C16H14N4O in P21 / r²SCAN+rVV10 / effective mass of holes normal to the (100) plane 15 m_e
C8H8N2Se in P2_1/c, #14 / r²SCAN+rVV10 / m_h at 13° to the (001) plane normal 3.6 m_e / hole effective mass along the b axis 7.6 m_e / hole effective mass m_h* at 13° from [100] 40 m_e
Ag2Bi2US6 in C2/m / r²SCAN+rVV10 / hole eff. mass (9° from bc-plane normal) 5.1 m_e / hole effective mass at 9 degrees from the crystallographic c direction 15 m_e / hole effective mass along the b axis 22 m_e
MoO2Br2 in Pmm2 / r²SCAN+rVV10 / hole eff. mass (a direction) 0.49 m_e / hole effective mass along the b axis 2.2 m_e / effective hole mass along the crystallographic c axis 14 m_e
TlZn3GaO6 in R3m, #160 / r2SCAN meta-GGA / hole effective mass in the ab plane 1.8 m_e
Na2NpSbTe4 in P2/m, #10 / r²SCAN+rVV10 / effective mass of holes in the [101] direction 0.65 m_e / hole effective mass along the b axis 2.4 m_e
Ca2SnIrO6 in P2_1/c, #14 / r2SCAN meta-GGA / hole effective mass along the b axis 3.4 m_e / m_h at 14° to the (001) plane normal 5.4 m_e / hole effective mass m_h* at 14° from [100] 11 m_e
Tl3Sr2PaO6 in C2/m, #12 / r2SCAN meta-GGA / m_h at 7° to the (001) plane normal 0.86 m_e / hole effective mass along the b axis 0.94 m_e / hole effective mass m_h* at 7° from [100] 2.7 m_e
YAgTe2 in P-421m / r²SCAN+rVV10 / hole effective mass in the ab plane 0.50 m_e / effective hole mass along the crystallographic c axis 0.36 m_e
C2H6N4O in P2_1/c, #14 / r²SCAN+rVV10 / hole effective mass at 5 degrees from the crystallographic c direction 2.0 m_e / hole effective mass along the b axis 6.1 m_e / hole eff. mass (5° from bc-plane normal) 13 m_e
La(SeO4)Cl in C2/m, #12 / r2SCAN meta-GGA / effective hole mass along the crystallographic c axis 0.66 m_e
NiScF6 in R-3, #148 / r²SCAN+U / hole effective mass in the ab plane 5.3 m_e / effective hole mass along the crystallographic c axis 4.5 m_e
C12H12N2O5SZn in P-1, #2 / r²SCAN+rVV10 / hole eff. mass (a direction) 49 m_e
NaPa(AsO4)2 in I-4m2, #119 / r2SCAN meta-GGA / hole effective mass in the ab plane 4.6 m_e / effective hole mass along the crystallographic c axis 4.9 m_e
Tl2ZrI5Cl in I4mm, #107 / r²SCAN+rVV10 / hole effective mass in the ab plane 0.91 m_e / effective hole mass along the crystallographic c axis 0.57 m_e
Ga4SnTe7 in Pc, #7 / r²SCAN+rVV10 / hole effective mass m_h* at 5° from [100] 0.32 m_e / hole effective mass along the b axis 1.4 m_e / m_h at 5° to the (001) plane normal 3.5 m_e
TlTcCl4 in P-1, #2 / r²SCAN+rVV10 / m_h at 20° to the (001) plane normal 1.8 m_e / hole effective mass at 11° from the b axis 4.7 m_e / m_h* at 23° from [10−1] 6.2 m_e
CsZnBP2O8 in P-1, #2 / r2SCAN meta-GGA / m_h* at 4° from [110] 12 m_e / m_h* at 12° from [101] 16 m_e / m_h* at 16° from [011] 23 m_e
Ba2As in Cmc2_1, #36 / r²SCAN+rVV10 / effective hole mass along the crystallographic c axis 1.2 m_e / hole eff. mass (a direction) 2.3 m_e / hole effective mass along the b axis 7.0 m_e
C10H18OS4 in P2_1, #4 / r²SCAN+rVV10 / hole eff. mass (a direction) 8.2 m_e / hole effective mass along the b axis 10 m_e / m_h* (⊥ ab plane) 15 m_e
tetragonal TlInSe2 in I4/mcm / r²SCAN+rVV10 / hole effective mass in the ab plane 0.36 m_e / effective hole mass along the crystallographic c axis 1.6 m_e
AsTeSe2 in P1 / r²SCAN+rVV10 / m_h* at 33° from [11−1] 0.59 m_e / hole effective mass at 25° from the b axis 1.4 m_e / m_h* at 11° from [111] 2.1 m_e
Ba3Mo2O2(PO4)4 in P-1, #2 / r²SCAN+U / hole eff. mass (a direction) 4.8 m_e
Y2Cu2O5 in C2/m / r2SCAN meta-GGA / hole effective mass along the b axis 0.38 m_e / m_h at 17° to the (001) plane normal 4.0 m_e / hole effective mass m_h* at 17° from [100] 28 m_e